| crystal | space group | functional | formation energy [eV/atom] |
|---|---|---|---|
| Al₂Ta₃Zr | Fmm2 | PET-OMat-S (machine-learned potential) | -0.16 |
| ScNa₃P₂O₈ | C2/m | PBEsol | -2.59 |